Within r2SCAN meta-GGA, intermetallic Pd4Pt4Al (I4/mmm) is found to have an absolute value of the nuclear quadrupole coupling constant of aluminum of 1.26 MHz and an Al NQR frequency ν_NQR (highest line) of 0.377 MHz.